Simulation summary

| Formula | Symmetry | Functional | Reflectance at a wavelength of 450 nm [%] | Reflectance at a wavelength of 550 nm [%] | Reflectance at a wavelength of 633 nm [%] | Reflectance at a wavelength of 650 nm [%] |
|---|---|---|---|---|---|---|
| Au8InGa2 | C2/m | r2SCAN | 69 | 72 | 73 | 74 |